With r²SCAN+rVV10, we obtain for a surface Ru atom (bonded to 9 Ru, and to I of the adsorbate; 1.2 Å below the adsorbate-free surface's top heavy atom) beside intact adsorbed SiH2I2 on 0.25 ML O(hcp)/Ru(0001)-(2×2) (θ = 0.99 nm⁻²) (remark: at best metastable, as a reacted form is lower) a smallest bond length d(Ru–Ru) of 2.57 Å, a longest Ru-Ru bond distance of 2.73 Å and a distance from surface Ru to the bonded I atom of the adsorbate of 2.68 Å.